We ran DFT-PBEsol on SrPbPBr (No. 25) and found that its ΔHf is -0.78 eV per atom.

When CdZrN2 (R-3m) is calculated with MACE-MPA-0 (machine-learned potential), the ΔHf is -0.71 eV per atom.

When SnWO5 (No. 25) is calculated with LAK (remark: doubtful: it includes the strain energy of another functional's geometry), the ΔHf is -2.01 eV per atom.

We ran DFT-PBEsol on YAl2Cu3O6 (No. 12) and found that its ΔHf is -2.15 eV per atom.

We ran r²SCAN+rVV10 on Ba3Pb3Nb4S16 (No. 12) (remark: doubtful: it includes the strain energy of another functional's geometry) and found that its ΔHf is -1.27 eV per atom.

We ran SevenNet-l3i5 (machine-learned potential) on AuAlSe2 (No. 156) and found that its ΔHf is -0.38 eV per atom.

We ran DFT-PBEsol on Pb2CGe (No. 156) and found that its ΔHf is 1.02 eV per atom.

We ran DFT (LDA) on WMo3SeTe7 (No. 6) (remark: doubtful: it includes the strain energy of another functional's geometry) and found that its ΔHf is -0.26 eV per atom.

We ran DFT (LDA) on YGaO3 (P63/mmc) (remark: doubtful: it includes the strain energy of another functional's geometry) and found that its ΔHf is -3.06 eV per atom.

When Cd3SSe2 (No. 164) is calculated with MACE-MPA-0 (machine-learned potential), the ΔHf is -0.49 eV per atom.

When Cu2NCl (No. 77) is calculated with DFT-PBE, the ΔHf is 0.36 eV per atom.

We ran DFT (LDA) on NiCu (No. 65) (remark: doubtful: it includes the strain energy of another functional's geometry) and found that its ΔHf is 0.11 eV per atom.

When GaB4N5 (No. 160) is calculated with optB88-vdW, the ΔHf is -0.94 eV per atom.

We ran MACE-MPA-0 (machine-learned potential) on CrFe2Co (No. 139) and found that its ΔHf is 0.06 eV per atom.

We ran LAK on V2MnFe (No. 123) (remark: doubtful: it includes the strain energy of another functional's geometry) and found that its ΔHf is 0.04 eV per atom.

When ScB3N4 (No. 25) is calculated with PET-MAD-S 1.6 (machine-learned potential) (remark: doubtful: it includes the strain energy of another functional's geometry), the ΔHf is -0.58 eV per atom.